compound	case	theory	remark	result
monoclinic HfO2(001) slab supported on non-crystalline SiO2	Hf atom (bonded to 6 O at 1.97 to 2.19 Å; 2.4 Å from the defect's centre; 1.2 Å into the monoclinic HfO2 from the interface) at an O vacancy (charge +2; 0.8 Å into the monoclinic HfO2 from the interface) in a stack	HSE06 ΔSCF	atoms' shifts narrowly missed their lab check; one small model of the interface; the frozen core made Hf's shifts 21% too large in test molecules	Hf 4f XPS chemical shift from the mean line inside the monoclinic HfO2 layer of the defect-free stack 0.81 eV
amorphous Hf0.5Zr0.5O2 film on amorphous SiO2	Hf atom (bonded to 1 H at 1.80 Å and 5 O at 2.04 to 2.27 Å; bonded to the added H; 1.0 Å into the amorphous Hf0.5Zr0.5O2 from the interface) at interstitial H (charge -1; 0.5 Å into the amorphous SiO2 from the interface) in a stack	HSE06 ΔSCF	atoms' shifts narrowly missed their lab check; one small model of the interface; includes a wider rearrangement of the stack; the frozen core made Hf's shifts 21% too large in test molecules	Hf 4f core-electron binding energy shift (ΔCEBE), zeroed at the interior average of the amorphous Hf0.5Zr0.5O2 film without the defect -0.29 eV
monoclinic HfO2(010) between Mo(110) electrodes with 5.6 more O per nm²	Hf atom (bonded to 7 O at 1.98 to 2.31 Å; bonded to the added O; 2.7 Å into the monoclinic HfO2(010) from the electrode's outer plane) at interstitial O (1.5 Å outside the electrode's outer plane) in a stack	PBEsol ΔSCF on r²SCAN geometries	atoms' shifts narrowly missed their lab check; one small model of the interface; a final state screened by an electron from the metal, up to 1 eV under the poorly screened one; the shift's zero is unsure by a few tenths of an eV; the frozen core made Hf's shifts 21% too large in test molecules	ΔEB(Hf 4f) with respect to the mean EB 3 to 5.5 Å from the metal in monoclinic HfO2(010) without the defect -0.65 eV; frozen-orbital (initial-state) contribution to the Hf 4f BE shift relative to the mean line of defect-free monoclinic HfO2(010) at 3–5.5 Å from the metal -0.38 eV; Hf 4f final-state shift relative to the mean line of defect-free monoclinic HfO2(010) between 3 and 5.5 Å from the metal -0.27 eV
amorphous HfO2 film on amorphous In3GaZn2O8	Hf atom (bonded to 6 O at 1.95 to 2.42 Å; 2.2 Å from the defect's centre; 5.0 Å into the amorphous HfO2 from the other interface) at an O vacancy (charge +2; 5.5 Å into the amorphous HfO2 from the interface) in a stack	r²SCAN ΔSCF on HSE06 geometries	atoms' shifts narrowly missed their lab check; one small model of the interface; includes a wider rearrangement of the stack; atoms move off their sites; the frozen core made Hf's shifts 21% too large in test molecules	XPS binding-energy shift of Hf 4f from the same atom's defect-free value 0.63 eV